Simulation summary

Calculations on C30H30N2O16Y2 in P-1 with HSE yield a calculated E_g^dir of 4.39 eV and a calculated E_g^SOC of 4.39 eV.
Calculations on Rb6Si10O23 in Amm2 with HSE yield a calculated E_g^dir of 6.17 eV and a calculated E_g^SOC of 6.08 eV.
Calculations on AcIClF in R3m with HSE yield a calculated E_g^dir of 4.70 eV, a calculated E_g^SOC of 4.32 eV and a calculated minimum direct band gap with spin-orbit coupling of 4.34 eV.
Calculations on C13H17N3OS in P-1 with r2SCAN+rVV10 yield a calculated E_g^dir of 3.47 eV.
Calculations on BaSi6ON8 in Imm2 with GW (G0W0 from r2SCAN) yield a calculated E_g^dir of 6.52 eV, a QP renormalization factor Z_VBM of 0.80, a quasiparticle residue at the bottom of the conduction band of 0.84, a calculated E_g^SOC of 6.43 eV and a calculated minimum direct band gap with spin-orbit coupling of 6.52 eV.
Calculations on RbPmMgBr6 in P-31c with HSE (remark: 4f levels left out) yield a calculated E_g^dir of 5.39 eV.
Calculations on RaRhIrO6 in P312 with HSE yield a calculated E_g^dir of 0.63 eV and a calculated E_g^SOC of 0.00 eV.
Calculations on Cs2IrCl2F4 in I4/mmm with HSE yield a calculated E_g^dir of 1.95 eV.
Calculations on C24H8 in Cmc21 with HSE yield a calculated E_g^dir of 1.66 eV and a calculated E_g^SOC of 1.65 eV.
Calculations on BaFe2Nb2(PO4)6 in R3 with r2SCAN+U yield a calculated E_g^dir of 3.04 eV.
With r2SCAN+U, we obtain for Ba2CaPuO6 in C2/m a calculated E_g^dir of 1.40 eV and a calculated E_g^SOC of 1.22 eV.
With HSE, we obtain for Cu5Zn4Te3O18 in C2/c a calculated E_g^dir of 2.83 eV and a calculated E_g^SOC of 2.77 eV.
When Zn2SiO4 (willemite, R-3) is measured, the band gap is 5.4 eV. With HSE, we obtain for zinc orthosilicate in I-42m a calculated E_g^dir of 5.18 eV and a calculated E_g^SOC of 4.62 eV.
With HSE, we obtain for delta-aluminum oxide hydroxide in Pmn21 a calculated E_g^dir of 7.86 eV and a calculated E_g^SOC of 7.86 eV.
With HSE, we obtain for Nb2TeO8 in C2/m a calculated E_g^dir of 3.99 eV, a calculated E_g^SOC of 3.91 eV and a calculated minimum direct band gap with spin-orbit coupling of 3.99 eV.
Calculations on LiIn2PaTe4 in P2/m with HSE yield a calculated E_g^dir of 0.76 eV, a calculated E_g^SOC of 0.40 eV and a calculated minimum direct band gap with spin-orbit coupling of 0.77 eV.
With HSE, we obtain for BiGa2SbO8 in Cmmm a calculated E_g^dir of 1.64 eV, a calculated E_g^SOC of 1.68 eV and a calculated minimum direct band gap with spin-orbit coupling of 1.68 eV.
Calculations on Sc2WO6 in P321 with GW (G0W0 from r2SCAN) yield a calculated E_g^dir of 4.96 eV, a QP renormalization factor Z_VBM of 0.74, a quasiparticle residue at the bottom of the conduction band of 0.79, a calculated E_g^SOC of 4.78 eV and a calculated minimum direct band gap with spin-orbit coupling of 4.89 eV.
With HSE, we obtain for cobalt gallate in P4122 a calculated E_g^dir of 2.85 eV.
With HSE, we obtain for TmAc2ScS6 in P21/c (remark: 4f levels left out) a calculated E_g^dir of 3.13 eV, a calculated E_g^SOC of 3.08 eV and a calculated minimum direct band gap with spin-orbit coupling of 3.08 eV.
Calculations on Tl3UPu3Te8 in R-3m with HSE yield a calculated E_g^dir of 1.24 eV.
With HSE, we obtain for Na3Tl3CoO8 in R-3m a calculated E_g^dir of 1.87 eV and a calculated E_g^SOC of 1.81 eV.
Calculations on CsGaGeSe3 in Cmcm with HSE yield a calculated E_g^dir of 1.41 eV and a calculated E_g^SOC of 1.00 eV.
With HSE, we obtain for Rb3KAg2As2 in Pm a calculated E_g^dir of 1.81 eV and a calculated E_g^SOC of 1.80 eV.
With HSE, we obtain for Y2CoGeO6 in P21/c a calculated E_g^dir of 4.42 eV.
Calculations on CuTc2O8 in P-1 with HSE yield a calculated E_g^dir of 3.75 eV.
With HSE, we obtain for Cs3Sc2CrTe6 in C2/m a calculated E_g^dir of 1.29 eV and a calculated E_g^SOC of 0.86 eV.
With HSE, we obtain for Na2NbPN4 in I-4 a calculated E_g^dir of 4.00 eV and a calculated E_g^SOC of 3.57 eV.
Calculations on Zn(N3)2 in C2 with GW (G0W0 from r2SCAN) yield a calculated E_g^dir of 6.70 eV, a QP renormalization factor Z_VBM of 0.79, a quasiparticle residue at the bottom of the conduction band of 0.80, a calculated E_g^SOC of 6.70 eV and a calculated minimum direct band gap with spin-orbit coupling of 6.70 eV.
Calculations on C15H12O2 in P21 with HSE yield a calculated E_g^dir of 4.91 eV and a calculated E_g^SOC of 4.89 eV.
Calculations on K2AcSbTe4 in P2/m with HSE yield a calculated E_g^dir of 1.90 eV, a calculated E_g^SOC of 1.49 eV and a calculated minimum direct band gap with spin-orbit coupling of 1.69 eV.
With r2SCAN+U, we obtain for Y2MgNiO6 in P21/c a calculated E_g^dir of 2.04 eV.